First-principles data

Within r2SCAN, Ni2NbTi2 [P4/mbm, tetragonal] is found to have a Vzz(Ti) of -0.28 ×10²¹ V/m², an EFG asymmetry parameter η at the Ti site of 0.80, a magnitude of the Ti quadrupole coupling constant of 1.70 MHz, a max. NQR freq. (Ti) of 0.338 MHz, a Vzz(Nb) of 9.94 ×10²¹ V/m² and an EFG asymmetry parameter η at the Nb site of 0.00.
K4BiPu3S8 [R-3m] was studied in r2SCAN+rVV10, where its Vzz(Bi) equals -7.97 ×10²¹ V/m², its EFG asymmetry parameter η at the Bi site equals 0.00, its magnitude of the Bi quadrupole coupling constant equals 81.3 MHz and its max. NQR freq. (Bi) equals 13.6 MHz.
Within r2SCAN+U, RhCrGeO6 [P4_2nm, tetragonal] is found to have a Vzz(Ge) of 3.00 ×10²¹ V/m², an EFG asymmetry parameter η at the Ge site of 0.13, a magnitude of the Ge quadrupole coupling constant of 14.2 MHz and a max. NQR freq. (Ge) of 2.36 MHz.
RbK2AgF4 [Cmcm] was studied in r2SCAN, where its Vzz(Rb) equals -2.38 ×10²¹ V/m², its EFG asymmetry parameter η at the Rb site equals 0.61, its magnitude of the Rb quadrupole coupling constant equals 7.69 MHz, its max. NQR freq. (Rb) equals 4.08 MHz, its Vzz(K) equals 1.67 ×10²¹ V/m² and its EFG asymmetry parameter η at the K site equals 0.11.
Within r2SCAN+rVV10, CsB5O6(OH)4·2H2O [C2/c, monoclinic] is found to have a Vzz(Cs) of -7.56 ×10²¹ V/m², an EFG asymmetry parameter η at the Cs site of 0.62, a magnitude of the Cs quadrupole coupling constant of 0.627 MHz and a max. NQR freq. (Cs) of 0.129 MHz.
FeCaBa2O6 [Fm-3m, cubic] was studied in r2SCAN+U, where its Vzz(Ba) equals 0.00 ×10²¹ V/m², its Vzz(Ca) equals 0.00 ×10²¹ V/m², its Vzz(Fe) equals 0.00 ×10²¹ V/m², its Vzz(O) equals 6.72 ×10²¹ V/m², its EFG asymmetry parameter η at the O site equals 0.00 and its magnitude of the O quadrupole coupling constant equals 4.16 MHz.
Within r2SCAN+rVV10, C6H8FNO2 [P2_12_12_1, orthorhombic] is found to have a Vzz(N) of -7.64 ×10²¹ V/m², an EFG asymmetry parameter η at the N site of 0.63, a magnitude of the N quadrupole coupling constant of 3.78 MHz, a max. NQR freq. (N) of 3.43 MHz, a Vzz(F) of 27.4 ×10²¹ V/m² and an EFG asymmetry parameter η at the F site of 0.01.
Within r2SCAN, PdBi2Li8O10 [C2/m, monoclinic] is found to have a Vzz(Bi) of 26.2 ×10²¹ V/m², an EFG asymmetry parameter η at the Bi site of 0.09, a magnitude of the Bi quadrupole coupling constant of 267 MHz and a max. NQR freq. (Bi) of 44.5 MHz.
Within r2SCAN+rVV10, C3H9NO3S [P2_12_12_1, orthorhombic] is found to have a Vzz(N) of 2.43 ×10²¹ V/m², an EFG asymmetry parameter η at the N site of 0.87, a magnitude of the N quadrupole coupling constant of 1.20 MHz, a max. NQR freq. (N) of 1.16 MHz, a Vzz(S) of 1.13 ×10²¹ V/m² and an EFG asymmetry parameter η at the S site of 0.69.
SnSr5Si2 [I4/mcm, tetragonal] was studied in r2SCAN, where its Vzz(Sn) equals -0.85 ×10²¹ V/m², its EFG asymmetry parameter η at the Sn site equals 0.00, its Vzz(Si) equals 3.43 ×10²¹ V/m² and its EFG asymmetry parameter η at the Si site equals 0.13.
Within r2SCAN, Sn3PtPd2Y3 [P-62m, hexagonal] is found to have a Vzz(Sn) of -8.87 ×10²¹ V/m² and an EFG asymmetry parameter η at the Sn site of 0.97.
Within r2SCAN+rVV10, ZnRbI3 [Cmc2_1, orthorhombic] is found to have a Vzz(Rb) of 1.58 ×10²¹ V/m², an EFG asymmetry parameter η at the Rb site of 0.06, a magnitude of the Rb quadrupole coupling constant of 5.11 MHz, a max. NQR freq. (Rb) of 2.55 MHz, a Vzz(Zn) of -2.66 ×10²¹ V/m² and an EFG asymmetry parameter η at the Zn site of 0.42.